monoclinic GeCu$_{2}$O$_{4}$ (C2/c) (-1.2% uniaxial strain along [100]) was studied in HSE06, where its calculated E$_{g}$ equals 3.2 eV. tetragonal NiFe$_{7}$N$_{2}$ (I4/mmm) was studied in HSE06, where its cell volume per atom equals 11 Å³/atom.